First-principles data

compound	space group	method	result
Cs2KNp3S8	R3m, No. 160	HSE06	computed band gap 1.29 eV
LiGeTaO5	C2/c	r2SCAN	electron effective mass m_e* at 4° from c 0.65 mₑ; m_e* at 4° from the (100) plane normal 1.7 mₑ; electron effective mass along [010] 4.1 mₑ
FeNi3Pt12	P4/mmm, No. 123	r2SCAN	occupation n_3d per Fe atom 6.4; band center ε_3d − E_F of occupied Fe states -4.10 eV; occupation n_3d per Ni atom 8.7; band center ε_3d − E_F of occupied Ni states -1.97 eV; occupation n_5d per Pt atom 9.0; band center ε_5d − E_F of occupied Pt states -3.66 eV
Ni4Cu2Zn	C2/m, No. 12	r2SCAN	EFG V_zz (Cu) 0.85 ×10²¹ V/m²; asymmetry parameter of the electric field gradient at Cu 0.90; Cu quadrupolar coupling constant C_Q (absolute value) 4.53 MHz; Cu NQR frequency ν_NQR (highest line) 2.55 MHz; EFG V_zz (Zn) 1.21 ×10²¹ V/m²; asymmetry parameter of the electric field gradient at Zn 0.12
FeTi2O2(PO4)2	P21/c	r2SCAN+U	EFG V_zz (Fe) 20.7 ×10²¹ V/m²; asymmetry parameter of the electric field gradient at Fe 0.59; EFG V_zz (Ti) -5.31 ×10²¹ V/m²; asymmetry parameter of the electric field gradient at Ti 0.50; Ti quadrupolar coupling constant C_Q (absolute value) 31.7 MHz; Ti NQR frequency ν_NQR (highest line) 6.61 MHz
CaYZnAl	P4mm, No. 99	r2SCAN	colour parameter L* 79; a* value 0.00; CIELAB b* -2; CIELAB chroma C* 2
RbRuF5	C2/c	r2SCAN	volume per atom 16.5 Å^3/atom
LiCeSi2	Pnma, No. 62	r2SCAN	volume per atom 20.0 Å^3/atom
Sr2AgSn3	Fmmm, No. 69	r2SCAN	optical dielectric constant (real part, 633 nm) 6.8; imaginary part of the dielectric constant at a wavelength of 633 nm 24
Nb2FeB2	P4/mbm, No. 127	r2SCAN	mean Bader charge on niobium atoms 1.25 e; mean Bader charge on iron atoms -0.09 e; mean Bader charge on boron atoms -1.21 e
PbInCl3	R-3, No. 148	r2SCAN + spin-orbit coupling	spin-splitting energy ΔE (VB) 0.00 meV; spin-splitting parameter α of the valence band 0.00 eV Å; energy separation of the spin-split conduction bands 0.00 meV; spin-splitting coefficient α for conduction electrons 0.00 eV Å
Mg8Ag2Sn	C2/m, No. 12	r2SCAN	C_abs/V of a small sphere in water (400–700 nm) 9.6 μm²/μm³; C_abs/V of a small sphere in water (700–1350 nm) 2.3 μm²/μm³
NiRhIO6	P-31c, No. 163	r2SCAN	Néel temperature 35 K; magnetic transition temperature from mean-field theory (MFT) 44 K; Weiss temperature θ_W -51 K; bandwidth of the spin-wave dispersion 12 meV; maximum magnon velocity v_max 8.2 km s⁻¹; minimum spin-wave velocity 5.6 km s⁻¹
WAs2	Cmc21	r2SCAN	absorptive part of the interband relative permittivity at 0.5 eV 5.6; absorptive part of the interband relative permittivity at 0.75 eV 15; absorptive part of the interband relative permittivity at 1 eV 21; absorptive part of the interband relative permittivity at 1.25 eV 25; absorptive part of the interband relative permittivity at 1.5 eV 20; absorptive part of the interband relative permittivity at 2 eV 18
CaMn2Si2	I4/mmm, No. 139	r2SCAN	EFG V_zz (Ca) -0.64 ×10²¹ V/m²; asymmetry parameter of the electric field gradient at Ca 0.00; Ca quadrupolar coupling constant C_Q (absolute value) 0.631 MHz; Ca NQR frequency ν_NQR (highest line) 0.135 MHz; EFG V_zz (Mn) 1.25 ×10²¹ V/m²; asymmetry parameter of the electric field gradient at Mn 0.00
Pd5ZnSi	P4/mmm, No. 123	r2SCAN	K_0 171 GPa